Simulation summary

Q: What does r2SCAN give for FeN4 (P-1) ((001) in-plane biaxial strain of -2%)?
A: The V/N is 7.2 Å3/atom.

Q: What does HSE06 give for WMo2Co2 (I4mm)?
A: The V/N is 13.8 Å3/atom.